## reactant-side complex in the gas-phase protolytic ligand exchange PtF6 + CH3C(O)OH → Pt(CH3C(O)O)F5 + HF, multiplicity = 3
PW6B95-D3(BJ)//ωB97X-D3(BJ) results
remark: not checked against measurements; strong spin-orbit coupling is left out
H_rel (298 K, separated reactants as zero): -115.4 kJ mol⁻¹

## the reactant complex of the gas-phase ligand exchange GaH2(C2H5) + AlH3 → GaH3 + AlH2(C2H5), singlet
r2SCAN-D4//ωB97X-D3(BJ) results
remark: not checked against measurements
H_rel (298 K, separated reactants as zero): -141.5 kJ mol⁻¹

## product complex (PC) for the ligand exchange IrCl3(g) + AlI3(g) → IrCl2I(g) + AlClI2(g), multiplicity = 3
PW6B95-D3(BJ)//ωB97X-D3(BJ) results
remark: not checked against measurements; strong spin-orbit coupling is left out
H_rel (298 K, separated reactants as zero): -253.6 kJ mol⁻¹

## pre-reactive complex of the abstraction Ta(CH3O)5 + H → Ta(CH3O)4(HCHO) + H2 in the gas phase, S = 1/2
r2SCAN-D4//ωB97X-D3(BJ) results
remark: not checked against measurements
H_rel (298 K, separated reactants as zero): -1.4 kJ mol⁻¹